Simulation summary

Q: What does HSE06 with spin-orbit coupling give for BiAl2P [#122]?
A: The overall proportion of VBM spin polarization along one axis from HSE06 is 50 %, the CB-edge spin splitting Δ_c from HSE06 is 0.000 meV, the coefficient of the k-linear term in the conduction-band-edge spin splitting calculated with HSE06 is 0.00 eV Å, the Rashba contribution to the spin texture at the conduction band edge (HSE06) is 0.00 %, the valence-band-edge valley splitting calculated with HSE06 is 0.000 meV and the direct–fundamental bandgap difference ΔE_g in HSE06 with SOC is 0.00 eV.

Q: What does HSE06 with spin-orbit coupling give for AlMg2AgTe4 [#121]?
A: The overall proportion of VBM spin polarization along one axis from HSE06 is 50 %, the CB-edge spin splitting Δ_c from HSE06 is 0.000 meV, the coefficient of the k-linear term in the conduction-band-edge spin splitting calculated with HSE06 is 0.00 eV Å, the Rashba contribution to the spin texture at the conduction band edge (HSE06) is 0.00 %, the valence-band-edge valley splitting calculated with HSE06 is 0.000 meV and the direct–fundamental bandgap difference ΔE_g in HSE06 with SOC is 0.00 eV.

Task: estimate the HSE06 with spin-orbit coupling result for MgHg2Se3 [Imm2].
Answer: overall proportion of VBM spin polarization along one axis from HSE06 60 %, CB-edge spin splitting Δ_c from HSE06 0.000 meV, coefficient of the k-linear term in the conduction-band-edge spin splitting calculated with HSE06 0.05 eV Å, Rashba contribution to the spin texture at the conduction band edge (HSE06) 13 %, HSE06 single-axis weight of the spin polarisation at the bottom of the conduction band 84 % and overall uniaxial spin fraction at the conduction band minimum in HSE06 84 %